Calculations on an O vacancy near the interface of amorphous HfO2 on amorphous InGa3Zn2O8 (2.0 Å into the amorphous HfO2 from interface 2, at a site bonded to 3 Hf) with DFT-HSE06 (remark: one site in one model; this method missed its lab check) yield an isotropic 177Hf hyperfine parameter at the most spin-polarized atom in charge state +1 of 232.1 MHz.

With DFT-HSE06, we obtain for oxygen vacancy (V_O) close to the interface between amorphous HfO2 and amorphous Al2O3 (4-coordinated site (all Hf) in amorphous HfO2, 5.2 Å away from interface 2) (remark: one site in one model; this method missed its lab check) an isotropic 177Hf hyperfine parameter at the most spin-polarized atom in charge state -1 of 207.0 MHz.

With HSE06+D3(BJ), we obtain for a vacant O site near the amorphous HfO2/monolayer WSe2 interface (3-coordinated site (all Hf) in amorphous HfO2, 6.3 Å away from interface 2) (remark: one site in one model; this method missed its lab check) an isotropic 177Hf hyperfine parameter at the most spin-polarized atom in charge state +1 of 206.2 MHz.